Calculated properties

trigonal Cd3ZnSe4 (P3m1, trigonal) was studied in Stillinger-Weber (force field), where its lowest optical phonon at the zone centre (negative if imaginary) equals 46.00 cm⁻¹.